DFT results

1. AlGa3As4 (space group No. 8): GFN1-xTB (tight binding) frequency of the lowest Γ-point optical mode (negative values denote imaginary frequencies) 45.09 1/cm
2. MgGaAlSe4 (space group I-4), at 2 GPa: r2SCAN frequency of the lowest Γ-point optical mode (negative values denote imaginary frequencies) 84.49 1/cm, mean high-frequency relative permittivity 5.500, n_avg (long-wavelength limit, mean over directions) 2.345, linear birefringence (e-ray index minus o-ray index) 0.048
3. Al3PAs2 (space group Cmc21), +1.5% uniaxial strain along [010]: PBEsol frequency of the lowest Γ-point optical mode (negative values denote imaginary frequencies) 74.00 1/cm, mean high-frequency relative permittivity 9.188, n_avg (long-wavelength limit, mean over directions) 3.031
4. Ni2CoPtB2 (space group No. 42): PET-OMat-S (machine-learned potential) frequency of the lowest Γ-point optical mode (negative values denote imaginary frequencies) 48.77 1/cm
5. Cr2FeRuN (space group P4/mmm): SevenNet-l3i5 (machine-learned potential) frequency of the lowest Γ-point optical mode (negative values denote imaginary frequencies) -167.5 1/cm
6. LiSi2N3 (space group No. 36): PBEsol frequency of the lowest Γ-point optical mode (negative values denote imaginary frequencies) 252.3 1/cm, mean high-frequency relative permittivity 4.341, n_avg (long-wavelength limit, mean over directions) 2.084
7. MoAl2 (space group No. 225): PET-OMat-S (machine-learned potential) frequency of the lowest Γ-point optical mode (negative values denote imaginary frequencies) 252.1 1/cm
8. Sr2TiRuO6 (space group I4/m): PBE frequency of the lowest Γ-point optical mode (negative values denote imaginary frequencies) 30.42 1/cm
9. TiTaSi2 (space group P-6m2), +2.4% uniaxial strain along [001], other dimensions held: PBEsol frequency of the lowest Γ-point optical mode (negative values denote imaginary frequencies) 132.8 1/cm
10. VNbN2 (space group No. 25), +1.6% biaxial strain in the (001) plane: r2SCAN frequency of the lowest Γ-point optical mode (negative values denote imaginary frequencies) 258.9 1/cm
11. Au5V4 (space group No. 139): PET-MAD-S 1.6 (machine-learned potential) frequency of the lowest Γ-point optical mode (negative values denote imaginary frequencies) -30.38 1/cm
12. hexagonal Laves phase Cr2Ta, at 10 GPa: SevenNet-l3i5 (machine-learned potential) frequency of the lowest Γ-point optical mode (negative values denote imaginary frequencies) 80.51 1/cm
13. InB2N3 (space group No. 36): SevenNet-l3i5 (machine-learned potential) frequency of the lowest Γ-point optical mode (negative values denote imaginary frequencies) 59.22 1/cm
14. MoW (space group No. 65): PBE frequency of the lowest Γ-point optical mode (negative values denote imaginary frequencies) 137.2 1/cm
15. PtPd2Fe (space group No. 47): EAM (force field) frequency of the lowest Γ-point optical mode (negative values denote imaginary frequencies) 91.67 1/cm
16. GaInN2 (space group No. 156), -1% biaxial strain in the (0001) plane: GFN1-xTB (tight binding) frequency of the lowest Γ-point optical mode (negative values denote imaginary frequencies) 78.84 1/cm